Simulation summary

Crystal, Space group, Case, Method, Remark, Conduction-band effective mass [m_0]
PtS4Zr, P2/m, -4.5% axial strain along [010] at fixed cross-section, PBE+D3(BJ), doubtful, 0.35
AlB4N5, R3m, biaxially strained by +1% in the (10-10) plane, GGA-PBE, doubtful, 0.52
Cd4CCl4, I4/mmm, -, GGA-PBEsol, -, 0.13
Br3CdRb, P63/mmc, -, GGA-PBEsol, -, 0.30
InO3Sc, C2/m, -, r²SCAN, -, 0.43
HgZn4Te5, I-4, -, vdW-DF-cx, -, 0.05
Al2AsInP2, P3m1, -, LDA, -, 0.34
ordered Sn0.5Si0.5C, P3m1, -, RPBE+D3, -, 0.45